## an O vacancy in amorphous Ga-Zn oxide (Ga:Zn = 1:2)
DD-PBE0 results
remark: a learned potential made the glass; not checked against measurements
standard deviation over samples of the transition level (+2/0, between each charge's most stable site): 0.19 eV

## a-SiO2 slab with 4.1 surface OH per nm², RuO4 adsorbed on a full inhibitor layer of CF3COOH (bound by CF3COOH + OH* → C2O2F3* + H2O; 3.4 per nm²), less one molecule per cell,, 1.45 nm² cell
transition-state theory on rev-vdW-DF2//r2SCAN+rVV10 results
remark: not checked against measurements; one patch of a glass that a learned potential made; the slab has a lower form; with estimated vibrations
Arrhenius activation energy of molecular desorption (250 °C): 0.26 eV
log10 of the rate constant of molecular desorption in s⁻¹ (150 °C): 12.2
log10 of the rate constant of molecular desorption in s⁻¹ (250 °C): 12.9

## Mo(321) slab with adsorbed atomic B
rev-vdW-DF2 results
net Bader charge on the adsorbate: -0.74 e
work function change on adsorption (one adsorbate per 1.11 nm²): 0.09 eV
highest harmonic wavenumber of the adsorbate: 495 cm-1

## BHCl2/Cu(111)
rev-vdW-DF2 results
zero-point energy change on adsorption: -0.01 eV
net Bader charge on the adsorbate: -0.44 e
work function change on adsorption (one adsorbate per 0.9 nm²): -0.02 eV
highest harmonic wavenumber of the adsorbate: 2129 cm-1

## HBr adsorption on Ge(100)-2×1 with a single H on each atom of every dimer, coverage 0.78 per nm², intact
r2SCAN+rVV10 results
net Bader charge on the adsorbate: -0.03 e
vacuum level shift on adsorption: 0.10 eV

## fragmentation pathway [CH2ClCH2Cl]⁺ → CH2ClCHCl + [H]⁺ (gas phase), parent molecule: 1,2-dichloroethane
ωB97M-V//ωB97X-D3(BJ) results
remark: not checked against measurements
dissociation energy at 0 K: 7.02 eV

## [TiO(H2PO4)2(H2O)3] species in an aqueous medium, distorted octahedral, singlet, ligand bound by 2 phosphoryl O, protonated at phosphoryl O ×4; ligand, in any protonation state: phosphate
B3LYP-D4/C-PCM with no outer waters results
shortest bond length from Ti to the ligand's phosphoryl O: 1.958 Å
longest bond length from Ti to the ligand's phosphoryl O: 1.980 Å
bond length from Ti to oxo: 1.636 Å
shortest bond length from Ti to water: 2.101 Å
longest bond length from Ti to water: 2.408 Å

## scandium-doped HfO2 in the polar Pca2_1 phase, Sc on 6.25% of cation sites with compensating V_O on 1.56% of O sites, (111) film at 0% biaxial strain, one quasi-random Hf30Sc2O63 cell, single domain, axis 1 the long one and 3 along the polarization as counted from fluorite
PBEsol results
remark: not checked against measurements
piezoelectric constant d33,f of a clamped film (along its normal): -1.29 pm/V

## bare Ru(0001), reaction [C3H7O]* + HfCp(NMe2)3 → NMe2* + [C3H7O]Hf(C5H5)(NMe2)2 (HfCp(NMe2)3 = (cyclopentadienyl)tris(dimethylamido)hafnium) at a full inhibitor layer of isopropanol (bound by iPrOH → C3H7O* + ½ H2; 3.8 per nm²), 1.57 nm² cell, gas at 10 Pa
transition-state theory on optB88-vdW//r2SCAN+rVV10 results
remark: not checked against measurements; an unconfirmed saddle; with estimated vibrations
log10 of the rate constant of the reaction from the adsorbed state in s⁻¹ (250 °C): -6.5

## aqueous oxidation of the Si-Si bond of SiHF-Si on an edge of a ten-atom cage cut from silicon and capped with H, as on a (100) face (a cluster model of silicon) by peracetic acid, 3 further explicit waters, etchant at 1 mol/L, multistep oxidation
ωB97M-V/SMD//B3LYP-D4 results
remark: this method missed its lab check; a structure keeps a stray imaginary mode
Gibbs energy barrier at 25 °C (largest rise from the reactants or any minimum reached first): 66.3 kJ/mol
log10 of the Eyring rate per bond in s⁻¹ (25 °C, 1 mol/L of etchant): 1.2
log10 of the second-order Eyring rate constant per bond in L mol⁻¹ s⁻¹ (25 °C, dilute limit): 1.2

## a-InGaZnO4 (cooling rate 270 K/ps), Ga atom (neighbours O at 1.79, 1.85 and 1.88 Å; H at 1.58 Å; nearest metal Zn at 2.93 Å; 1.58 Å from the defect) at an O vacancy holding one H (charge -1; as H on metal; the missing O was bonded to 2 In and 2 Ga; nearest metals Ga at 2.1 Å, In at 2.4 Å, Ga at 2.4 Å, In at 2.8 Å and In at 3.2 Å)
r2SCAN results
remark: not checked against measurements; a learned potential made the glass; it may ionize in a larger cell; metals trap two of the electrons, and in HSE06 such forms are almost never as stable as charge +1; includes a lasting rearrangement of the glass; without the cell's charged background, about 0.2 eV higher per unit of positive charge; with the core hole its sign may differ
initial-state Ga 1s binding-energy shift (relative to its element's mean in the defect-free film): -0.68 eV
initial-state Ga 1s binding-energy shift (relative to the same atom without the defect): -0.48 eV

## ionization of aqueous C6H6O3 to C6H5O3⁻ and H⁺, ligand, in any protonation state: maltolate
ωB97M-V/SMD//B3LYP-D4 with no outer waters and a literature proton hydration energy results
remark: this method missed its lab check; the method's mean absolute error on like measurements is 3.0 log units
pKa at 25 °C: 13.3
standard Gibbs energy of reaction at 25 °C: 75.9 kJ/mol